compound; system; method; remark; result
the gas-phase oxidative addition Mo(EtCp)2 + SiH4 → MoH(EtCp)2(SiH3); -; PW6B95-D3(BJ)//ωB97X-D3(BJ); the same calculation in ωB97M-V missed its lab check on transition metals' reaction enthalpies; ΔrH(298 K) -151.8 kJ mol⁻¹
the gas-phase protolysis MoO2Cl2 + CH3CH2OH → MoO2(CH3CH2O)Cl + HCl; -; r²SCAN-D4//ωB97X-D3(BJ); the same calculation in ωB97M-V missed its lab check on transition metals' reaction enthalpies; ΔrH(298 K) -2.4 kJ mol⁻¹
protonolysis reaction Sn(NH2)2Cl2(g) + NH3(g) → Sn(NH2)3Cl(g) + HCl(g); -; PBE0-D3(BJ)//ωB97X-D3(BJ); -; ΔrH(298 K) 83.8 kJ mol⁻¹
protonolysis reaction Sn(OH)3Cl(g) + H2O(g) → Sn(OH)4(g) + HCl(g); -; CCSD(T)//ωB97X-D3(BJ); -; ΔrH(298 K) 53.2 kJ mol⁻¹
gas-phase protolysis Nb((CH3)3CN)(N(CH3)2)3 + N2H4 → Nb((CH3)3CN)(N(CH3)2)2(NH2NH) + HN(CH3)2; -; ωB97M-V//ωB97X-D3(BJ); this method missed its lab check on transition metals' reaction enthalpies; "ΔrH(298 K) -24.2 kJ mol⁻¹; reaction Gibbs energy ΔrG at 100 °C and 1 bar -28.2 kJ mol⁻¹; reaction Gibbs energy ΔrG at 200 °C and 1 bar -29.5 kJ mol⁻¹; reaction Gibbs energy ΔrG at 300 °C and 1 bar -30.9 kJ mol⁻¹; reaction Gibbs energy ΔrG at 400 °C and 1 bar -32.4 kJ mol⁻¹"
formation of Al(N(CH3)2)2(SiH3) and SiH3N(CH3)2 from Al(N(CH3)2)3 and Si2H6 in the gas phase; -; ωB97M-V//ωB97X-D3(BJ); not checked against measurements; "ΔrH(298 K) 27.2 kJ mol⁻¹; reaction Gibbs energy ΔrG at 100 °C and 1 bar 13.5 kJ mol⁻¹; reaction Gibbs energy ΔrG at 200 °C and 1 bar 10.3 kJ mol⁻¹; reaction Gibbs energy ΔrG at 300 °C and 1 bar 7.1 kJ mol⁻¹; reaction Gibbs energy ΔrG at 400 °C and 1 bar 4.1 kJ mol⁻¹"
bimolecular gas-phase exchange InH2Cl + AlH3 → InH3 + AlH2Cl; -; CCSD(T)//ωB97X-D3(BJ); not checked against measurements; ΔrH(298 K) -37.1 kJ mol⁻¹
the gas-phase ligand exchange TaHI4 + SiH4 → TaH2I3 + SiH3I; -; PBE0-D3(BJ)//ωB97X-D3(BJ); not checked against measurements; ΔrH(298 K) 59.5 kJ mol⁻¹
the gas-phase ligand exchange Nb(CH3)2F3 + Al(CH3)3 → Nb(CH3)3F2 + Al(CH3)2F; -; CCSD(T)//ωB97X-D3(BJ); not checked against measurements; ΔrH(298 K) -30.5 kJ mol⁻¹
protonolysis reaction GeH2I2(g) + HI(g) → GeHI3(g) + H2(g); -; ωB97M-V//ωB97X-D3(BJ); -; "ΔrH(298 K) -60.1 kJ mol⁻¹; reaction Gibbs energy ΔrG at 100 °C and 1 bar -47.5 kJ mol⁻¹; reaction Gibbs energy ΔrG at 200 °C and 1 bar -43.9 kJ mol⁻¹; reaction Gibbs energy ΔrG at 300 °C and 1 bar -40.5 kJ mol⁻¹; reaction Gibbs energy ΔrG at 400 °C and 1 bar -37.1 kJ mol⁻¹"
protonolysis reaction SnCl2F2(g) + HF(g) → SnClF3(g) + HCl(g); -; PBE0-D3(BJ)//ωB97X-D3(BJ); -; ΔrH(298 K) 39.0 kJ mol⁻¹
silyl-transfer reaction Mo(CH2CHCH2)4 + Si2H6 → Mo(CH2CHCH2)3(SiH3) + SiH3CH2CHCH2 in the gas phase; -; ωB97M-V//ωB97X-D3(BJ); not checked against measurements; "ΔrH(298 K) -1.9 kJ mol⁻¹; reaction Gibbs energy ΔrG at 100 °C and 1 bar -24.7 kJ mol⁻¹; reaction Gibbs energy ΔrG at 200 °C and 1 bar -29.9 kJ mol⁻¹; reaction Gibbs energy ΔrG at 300 °C and 1 bar -34.8 kJ mol⁻¹; reaction Gibbs energy ΔrG at 400 °C and 1 bar -39.5 kJ mol⁻¹"
the gas-phase ligand exchange GaF3 + GeH4 → GaHF2 + GeH3F; -; r²SCAN-D4//ωB97X-D3(BJ); not checked against measurements; ΔrH(298 K) 0.9 kJ mol⁻¹
protonolysis reaction AlH(CH3)I(g) + HI(g) → AlHI2(g) + CH4(g); -; ωB97M-V//ωB97X-D3(BJ); -; "ΔrH(298 K) -137.5 kJ mol⁻¹; reaction Gibbs energy ΔrG at 100 °C and 1 bar -128.7 kJ mol⁻¹; reaction Gibbs energy ΔrG at 200 °C and 1 bar -126.2 kJ mol⁻¹; reaction Gibbs energy ΔrG at 300 °C and 1 bar -123.6 kJ mol⁻¹; reaction Gibbs energy ΔrG at 400 °C and 1 bar -120.8 kJ mol⁻¹"
gas-phase Si2H6 activation by Mo(CH2CHCHCH2)2 through oxidative addition to yield Mo(CH2CHCHCH2)2(SiH3)2; -; PBE0-D3(BJ)//ωB97X-D3(BJ); "the same calculation in ωB97M-V missed its lab check on transition metals' reaction enthalpies; a species has a lower, rearranged form; the bond is only partly broken in the product"; ΔrH(298 K) -152.7 kJ mol⁻¹
protonolysis reaction BCl3(g) + PH3(g) → BCl2PH2(g) + HCl(g); -; PW6B95-D3(BJ)//ωB97X-D3(BJ); -; ΔrH(298 K) 59.7 kJ mol⁻¹
vapor-phase abstraction reaction of RhH(CO)4 with fluorine atoms producing Rh(CO)4 and HF; -; PBE0-D3(BJ)//ωB97X-D3(BJ); the same calculation in ωB97M-V missed its lab check on transition metals' reaction enthalpies; ΔrH(298 K) -278.1 kJ mol⁻¹
bimolecular gas-phase exchange GaH(C2H5)2 + BH3 → GaH2(C2H5) + BH2CH2CH3; -; PW6B95-D3(BJ)//ωB97X-D3(BJ); not checked against measurements; ΔrH(298 K) -31.1 kJ mol⁻¹
abstraction reaction Al(CH3)2Cl + CF3 → Al(CH2)(CH3)Cl + CHF3 in the gas phase; -; CCSD(T)//ωB97X-D3(BJ); -; ΔrH(298 K) -35.9 kJ mol⁻¹
the gas-phase protolysis Al(CH3CH(CH3)O)(CH3)2 + PH3 → Al(CH3CH(CH3)O)(CH3)(PH2) + CH4; -; PW6B95-D3(BJ)//ωB97X-D3(BJ); -; ΔrH(298 K) -51.7 kJ mol⁻¹
bimolecular gas-phase exchange HfH2F2 + AlH3 → HfH3F + AlH2F; -; ωB97M-V//ωB97X-D3(BJ); not checked against measurements; "ΔrH(298 K) 53.8 kJ mol⁻¹; reaction Gibbs energy ΔrG at 100 °C and 1 bar 51.0 kJ mol⁻¹; reaction Gibbs energy ΔrG at 200 °C and 1 bar 50.2 kJ mol⁻¹; reaction Gibbs energy ΔrG at 300 °C and 1 bar 49.4 kJ mol⁻¹; reaction Gibbs energy ΔrG at 400 °C and 1 bar 48.7 kJ mol⁻¹"
Rh(hfac)(CO)2 + SiH2Cl2 → RhH(SiHCl2)(hfac)(CO)2 (gas phase, oxidative addition); hfac: hexafluoroacetylacetonate; PW6B95-D3(BJ)//ωB97X-D3(BJ); the same calculation in ωB97M-V missed its lab check on transition metals' reaction enthalpies; ΔrH(298 K) 0.5 kJ mol⁻¹
bimolecular gas-phase exchange Sn(C2H5)(CH3)3 + Zn(C2H5)2 → Sn(C2H5)2(CH3)2 + Zn(C2H5)(CH3); -; r²SCAN-D4//ωB97X-D3(BJ); not checked against measurements; ΔrH(298 K) -7.8 kJ mol⁻¹
the gas-phase protolysis SiH2IOH + H2O → SiH2(OH)2 + HI; -; ωB97M-V//ωB97X-D3(BJ); -; "ΔrH(298 K) -27.9 kJ mol⁻¹; reaction Gibbs energy ΔrG at 100 °C and 1 bar -22.4 kJ mol⁻¹; reaction Gibbs energy ΔrG at 200 °C and 1 bar -21.0 kJ mol⁻¹; reaction Gibbs energy ΔrG at 300 °C and 1 bar -19.7 kJ mol⁻¹; reaction Gibbs energy ΔrG at 400 °C and 1 bar -18.4 kJ mol⁻¹"